Simulation summary

Formula; Space group; Case; Functional; Remark; Highest-frequency Γ mode without LO–TO splitting [1/cm]
Ba2CoZnO2Se2; P3m1; in the Sr2CoZnO2Se2 lattice; PBEsol; without LO-TO splitting; 647
KScTe2 (potassium scandium telluride); P6_3/mmc; -; BEEF-vdW; without LO-TO splitting; 227
ZnN6 (zinc nitride); P2_1/c; -; PET-MAD-S 1.6+D3(BJ) (machine-learned potential); without LO-TO splitting; 2255
Ca4TeSeF4; Cmmm; biaxially strained by +3% in the (001) plane; HSE06; without LO-TO splitting; 373
Hf3GaN2 (hafnium gallium nitride); Immm; -; HSE06; without LO-TO splitting; 520
Cu4Zr2Se3S3; Cm; biaxially strained by -3% in the (001) plane; r2SCAN; without LO-TO splitting; 361
Mg-Ga-Al compound MgGaAl; I4mm; -; PET-MAD-S 1.6 (machine-learned potential); without LO-TO splitting; 239
Rb2PbZnF6; Fm-3m; at 2.5 GPa; PBEsol; without LO-TO splitting; 506